Calculated properties

[PBE+U] V5NiO9F3 (space group Cm): formation energy = -2.49 eV/atom
[DFT (PBEsol)] monoclinic ordered HgS₀.₅Se₀.₅ (space group Cc, #9): formation energy = -0.18 eV/atom
[DFT (LDA)] orthorhombic IrCo₃Si₈ (space group Cmmm, #65): formation energy = -0.59 eV/atom
[PBE+D3(BJ)] trigonal ScInCS (space group P3m1, #156): formation energy = -0.37 eV/atom
[MS2] orthorhombic GeSb₂SeTe₃ (space group Imm2, #44) (remark: doubtful: it includes the strain energy of another functional's geometry): formation energy = -0.05 eV/atom
[DFT (r2SCAN)] monoclinic La₂ScAlO₆ (space group C2/m, #12): formation energy = -3.77 eV/atom
[MACE-MPA-0 (machine-learned potential)] CdSn5O6 (space group Cm): formation energy = -1.35 eV/atom
[DFT (PBEsol)] CdSnO2 (space group P4/nmm): formation energy = -0.97 eV/atom
[DFT (r2SCAN)] tetragonal calcium difluoride (space group P4₂/mnm, #136) (remark: doubtful: it includes the strain energy of another functional's geometry): formation energy = -4.17 eV/atom; vs observed: CaF2 (Fm-3m): formation enthalpy = -1228 kJ/mol (298 K)
[PBE+D3(BJ)] trigonal TiMoSSe₃ (space group P3m1, #156): formation energy = -0.88 eV/atom
[vdW-DF] orthorhombic W₂Ag (space group Cmmm, #65) (remark: doubtful: it includes the strain energy of another functional's geometry): formation energy = 0.63 eV/atom
[DFT (PBEsol)] 4H-SiC (space group P63mc), started as P63mc (form 1): formation energy = -0.27 eV/atom; vs observed: formation enthalpy = -0.345 eV/atom (4H)
[DFT (LDA)] tetragonal ordered Mo₀.₅W₀.₅Se₃ (space group P4mm, #99) (remark: doubtful: it includes the strain energy of another functional's geometry): formation energy = 0.22 eV/atom
[PET-OMat-S (machine-learned potential)] monoclinic CCoTS (space group C2, #5): formation energy = -0.33 eV/atom
[DFT (PBEsol)] Cd2Hg4S3Te3 (space group P3m1): formation energy = -0.25 eV/atom
[DFT (LDA)] CdI2-type magnesium diiodide: formation energy = -1.52 eV/atom; vs observed: formation enthalpy = -86.8 kcal/mol, or -1.25 eV/atom (298 K)
[BLYP] SnC3O8 (space group C2) (remark: doubtful: it includes the strain energy of another functional's geometry): formation energy = -0.94 eV/atom
[DFT (LDA)] stishovite (silicon dioxide) (remark: doubtful: it includes the strain energy of another functional's geometry): formation energy = -3.14 eV/atom; vs observed: formation enthalpy = -874.4 kJ/mol (stishovite, 298 K)
[DFT (LDA)] rhombohedral Sn₂C₃ (space group R3m, #160) (remark: doubtful: it includes the strain energy of another functional's geometry): formation energy = 1.34 eV/atom
[DFT (PBE)] trigonal ordered Sc₀.₅Ga₀.₅N (space group P3m1, #156): formation energy = -1.00 eV/atom
[DFT (PBE)] trigonal In₂NSb (space group P3m1, #156) (remark: doubtful: it includes the strain energy of another functional's geometry): formation energy = 0.21 eV/atom
[DFT (PBEsol)] tetragonal Ti₃C₂F (space group P-4m2, #115) (remark: doubtful: it includes the strain energy of another functional's geometry): formation energy = -0.88 eV/atom
[DFT (LDA)] trigonal Zn₃S₂Te (space group P3m1, #156): formation energy = -0.67 eV/atom
[DFT (PBE)] orthorhombic CdSc₂S₄ (space group Ama2, #40) (remark: doubtful: it includes the strain energy of another functional's geometry): formation energy = -1.37 eV/atom
[DFT (PBEsol)] orthorhombic Ca₂BiNbO₆ (space group Pmm2, #25): formation energy = -2.42 eV/atom
[PET-OMat-S (machine-learned potential)] tetragonal Ag₄CuNiSn₂ (space group P-4m2, #115): formation energy = 0.00 eV/atom
[DFT (PBEsol)] InGaP2 (space group P3m1): formation energy = -0.26 eV/atom
[r2SCAN+D3(BJ)-ATM] orthorhombic Mo₃SnS₈ (space group Imm2, #44): formation energy = -0.71 eV/atom
[revPBE] MgSn5O6 (space group P4mm) (remark: doubtful: it includes the strain energy of another functional's geometry): formation energy = -1.30 eV/atom
[DFT (PBE)] trigonal Y₃Sc₂GaN₆ (space group P3m1, #156): formation energy = -1.44 eV/atom
[SevenNet-l3i5 (machine-learned potential)] monoclinic ordered SnS₀.₈Se₀.₂ (space group C2/m, #12): formation energy = -0.41 eV/atom
[DFT (PBE)] trigonal TaMo₃S₄Se₄ (space group P3m1, #156) (remark: doubtful: it includes the strain energy of another functional's geometry): formation energy = -0.79 eV/atom